DFT results

With HSE12, we obtain for Pt2GeSn (Pmma) (remark: doubtful: it includes the strain energy of another functional's geometry) an energy relative to the Pmmn ordering of 52.78 meV/atom.